Compound & Symmetry & Case & Method & Remark & Result \\
\hline
SiO$_2$-on-silicon system with (001) substrate orientation & - & Si atom (bonded to 1 F at 1.59 Å, 1 O at 1.62 Å and 2 Si at 2.32 to 2.33 Å; bonded to the added F; 1.3 Å into the Si from the interface) at a Si dangling bond (backed by two Si and one O) with added F (charge 0; 0.7 Å into the Si from the interface) in a stack & HSE06 ΔSCF & atoms' shifts narrowly missed their lab check; one small model of the interface; the frozen core made Si's shifts 12% too large in test molecules & Si 2p binding energy shift with respect to the same atom without the defect 0.85 eV \\
β-Si3N4 & P63/m & P on Si's site next to a vacancy of N, charge 0, on the N site with 3 Si at 1.73 to 1.74 Å, atom: Si with 3 N at 1.75 to 1.80 Å, 1.6 Å from the defect & HSE06 ΔSCF on r²SCAN geometries & such values missed their lab check; the frozen core may make Si's shifts 10 to 20% too large & ΔE$_B$(Si 2p) relative to the perfect crystal -0.60 eV \\